Computed values

Ti2TaZn (P4/mmm) was studied in r²SCAN, where its electronic density of states N(E_F) with SO coupling equals 0.70 per eV per atom and its E_coh with spin-orbit coupling equals 4.67 eV per atom. Within r²SCAN, La3In4Ga2 (C2/m) is found to have a bulk elastic modulus of 58 GPa. Within r²SCAN, CaPt4Zn8 (I4/mmm) is found to have an average Bader volume per Ca atom of 13.3 Å^3, an average Bader volume per Pt atom of 21.0 Å^3 and an average Bader volume per Zn atom of 13.7 Å^3. Within r²SCAN, Y3InAl (Cmcm) is found to have a zz component of the In electric-field-gradient tensor in its principal axis system of -10.2 ×10²¹ V/m², an In quadrupolar asymmetry parameter η_Q of 0.01, an In quadrupolar coupling constant C_Q (absolute value) of 190 MHz, a highest NQR transition frequency for In of 31.6 MHz, a zz component of the Al electric-field-gradient tensor in its principal axis system of -2.19 ×10²¹ V/m² and an Al quadrupolar asymmetry parameter η_Q of 0.01.